First-principles data

- amorphous InGaZnO4 (a-InGaZnO4), O atom (neighbours Zn at 1.91 Å (which has 4 O), Zn at 2.06 Å (5 O), In at 2.15 Å (5 O), In at 2.35 Å (6 O); 1.79 Å from the defect) at an O vacancy (charge +2; the missing O was bonded to 1 In, 1 Ga and 1 Zn; nearest metals In at 2.1 Å, Ga at 2.3 Å, Zn at 2.4 Å, In at 3.0 Å and In at 3.4 Å), smeared by 1 eV, energy axis anchored to the peak position measured for ZnO: r²SCAN with half a core hole (remark: such values missed their lab check; a learned potential made the glass) oxygen K-edge XAS onset (0.25 Mb cross-section threshold) 531.33 eV, centre of gravity of the oxygen K-edge X-ray absorption spectrum over 528–548 eV 538.31 eV, O K-edge NEXAFS peak position (1st of 3) 534.2 eV, photon energy of O K-edge absorption peak 2 of 3 537.2 eV, O K-edge absorption peak energy (3rd of 3 peaks) 541.6 eV